DFT results

Calculations on CrO<sub>4</sub>Pd (Cmmm) with r²SCAN yield a cell volume per atom of 10.0 A^3/atom.
With an optimally tuned hybrid with spin-orbit coupling, we obtain for kotoite-type B<sub>2</sub>Cd<sub>3</sub>O<sub>6</sub> a calculated energy band gap of 4.37 eV.
Calculations on O<sub>9</sub>Si<sub>2</sub>Sr<sub>3</sub>Zr (P2<sub>1</sub>/c) with r²SCAN yield a cell volume per atom of 14.3 A^3/atom.
With r²SCAN, we obtain for Co<sub>2</sub>FeGe<sub>4</sub> (C2/m) a crystallographic density D<sub>x</sub> of 7.60 g/cm^3, a formation energy with respect to competing phases of 172 meV atom⁻¹ and an E<sub>coh</sub> of 4.17 eV/atom.
With r²SCAN, we obtain for the (011) surface plane of LiO<sub>3</sub>Sb (Pnna) a surface energy γ of 1.13 J m⁻².
With r²SCAN, we obtain for the (001) surface of Eu3GaO (P4/mbm) a surface energy γ of 0.69 J m⁻².
Calculations on ordered Hf<sub>0.5</sub>Zr<sub>0.5</sub>O<sub>2</sub> (P2<sub>1</sub>) with r²SCAN yield an enthalpy of formation of -3.77 eV/atom.
With r2SCAN+rVV10, we obtain for Ga<sub>5</sub>V<sub>2</sub> (P4/mbm) a shear modulus μ of 87 GPa and a Young's modulus E of 208 GPa.